monoclinic KNaAgBr3 (P2_1/m) was studied in r²SCAN+rVV10 shifted to the HSE06 gap, where its index of refraction at 589 nm almost perpendicular to the ab-plane equals 1.80, its b-axis refractive index at 589 nm equals 1.82 and its real part of the refractive index at 589 nm with the electric field 7° off the a axis equals 1.83.

Within r²SCAN+U, trigonal Ba2NiFe10Sn2O22 (P-3m1) is found to have a calculated dE_g^dir/d ln V of 3.41 eV, a logarithmic volume derivative of the magnetic moment of 0.07 and a B of 144 GPa.

monoclinic TaPd4Pt (C2/m) was studied in r²SCAN, where its Bader volume averaged over Ta sites equals 12.8 Å3, its Bader volume averaged over Pd sites equals 15.2 Å3 and its Bader volume averaged over Pt sites equals 17.4 Å3.

Within r²SCAN, tetragonal MgHf6In (P4/mmm) is found to have a shortest Hf–Hf bond length of 3.12 Å, a minimum Hf–In interatomic distance of 3.12 Å and a minimum Mg–Hf interatomic distance of 3.12 Å.

orthorhombic Sr2Pt2Sb (Immm) was studied in r²SCAN+rVV10, where its density of states at the Fermi level with spin-orbit coupling equals 0.18 per eV per atom.

Within r²SCAN+rVV10, monoclinic RbTlGeS3 (C2/m) is found to have an E_f of -0.8 eV/atom.

The 121Sb Mössbauer spectrum of Sr2Ag4GeSb3 (P-4m2) was studied in r²SCAN+rVV10, where its average Mössbauer isomer shift (IS) referenced to InSb equals 0.76 mm/s.

Within r²SCAN, tetragonal V2CuSn (P4/mmm) is found to have a density of states at the Fermi energy of 0.39 per eV per atom.

rhombohedral Zn2CrV3O8 (R-3) was studied in HSE06, where its size of the largest magnetic moment inside any chromium atomic sphere equals 2.44 μ_B and its size of the largest magnetic moment inside any vanadium atomic sphere equals 1.53 μ_B.

triclinic C35H24N2O14Rh2 (P-1) was studied in r²SCAN+rVV10, where its energy above the convex hull equals 208 meV atom⁻¹, its cohesive energy per atom equals 5.39 eV/atom and its D_calc equals 1.79 g/cm³.

Within r²SCAN, trigonal Zr2AuZn6 (P-3m1) is found to have a mean interband ε″ (800–2500 nm) of 45.

Cu6VWSe8 (F-43m) was studied in r²SCAN, where its selenium 4p occupation number per atom equals 4.6 and its VBM-referenced center of mass of the occupied Se 4p partial DOS equals -4.42 eV.

monoclinic Ba3Sr2CaS6 (C2/m) was studied in r²SCAN+rVV10, where its zz component of the Sr electric-field-gradient tensor in its principal axis system equals 1.69 ×10²¹ V/m², its Sr-site field-gradient asymmetry parameter equals 0.01, its modulus of the strontium nuclear quadrupole coupling e²Qq/h equals 12.5 MHz, its highest-frequency Sr NQR line equals 2.08 MHz, its zz component of the Ca electric-field-gradient tensor in its principal axis system equals 0.33 ×10²¹ V/m² and its Ca-site field-gradient asymmetry parameter equals 0.13.

monoclinic Pd8GeAs2 (C2/m) was studied in r²SCAN, where its E_f equals -0.4 eV/atom.

hexagonal Sc4GeC2As (P-6m2) was studied in r²SCAN, where its zz component of the As electric-field-gradient tensor in its principal axis system equals -22.1 ×10²¹ V/m², its As-site field-gradient asymmetry parameter equals 0.00, its modulus of the arsenic nuclear quadrupole coupling e²Qq/h equals 166 MHz and its highest-frequency As NQR line equals 83.2 MHz.

Ag2SnF6 (P21/c) was studied in r²SCAN, where its silver 4d occupation number per atom equals 10, its VBM-referenced center of mass of the occupied Ag 4d partial DOS equals -0.65 eV, its tin 5s occupation number per atom equals 0.5, its VBM-referenced center of mass of the occupied Sn 5s partial DOS equals -7.72 eV, its tin 5p occupation number per atom equals 0.7 and its VBM-referenced center of mass of the occupied Sn 5p partial DOS equals -5.48 eV.

rhombohedral Bi2CuUS6 (R3) was studied in HSE06, where its calculated Eg^dir equals 2.12 eV.

Y3Pt4Al4 (Immm) was studied in r²SCAN, where its Bader volume averaged over Y sites equals 14.8 Å3, its Bader volume averaged over Pt sites equals 33.1 Å3 and its Bader volume averaged over Al sites equals 7.9 Å3.

tetragonal La4Pt (I4/m) was studied in r²SCAN, where its width of the photon-energy range with hyperbolic dispersion equals 0.00 eV and its mean interband ε″ (800–2500 nm) equals 47.

Ba2Ga3Si (Fmmm) was studied in r²SCAN, where its ratio of absorption cross-section to particle volume for a small sphere suspended in water at wavelengths of 400 to 700 nm equals 12 μm²/μm³ and its ratio of absorption cross-section to particle volume for a small sphere suspended in water at wavelengths of 700 to 1350 nm equals 4.4 μm²/μm³.

CoCr(PO4)2 (P21/m) was studied in r²SCAN+U, where its cobalt 3d occupation number per atom equals 6.8, its VBM-referenced center of mass of the occupied Co 3d partial DOS equals -5.29 eV, its chromium 3d occupation number per atom equals 4.0, its VBM-referenced center of mass of the occupied Cr 3d partial DOS equals -2.28 eV, its phosphorus 3p occupation number per atom equals 1.0 and its VBM-referenced center of mass of the occupied P 3p partial DOS equals -5.88 eV.

rhombohedral ordered Sr0.5Ca0.5Se (R-3m) was studied in r²SCAN+rVV10, where its modulus of the calcium nuclear quadrupole coupling e²Qq/h equals 0.263 MHz, its highest-frequency Ca NQR line equals 0.056 MHz, its zz component of the Se electric-field-gradient tensor in its principal axis system equals -0.13 ×10²¹ V/m² and its Se-site field-gradient asymmetry parameter equals 0.00.

cubic Cu2ZnO4 (Fd-3m) was studied in r²SCAN, where its effective density of states for holes at room temperature equals 1.7e+20 cm⁻³, its splitting between the top valence band and the next same-spin band equals 0.00 eV and its energy offset to the valence-band maximum of the other spin channel equals 0.36 eV.

Ca2Au4Al5 (Fmmm) was studied in r²SCAN, where its L* equals 82, its a* (CIELAB colour) equals 0.00, its color parameter b* equals 3 and its C*ab equals 3.